Compound, Case, Method, γ_surf [J m⁻²]
C49 HfSi₂ (001), 5.5 Å thin film, MACE-MPA-0 (machine-learned potential), 1.87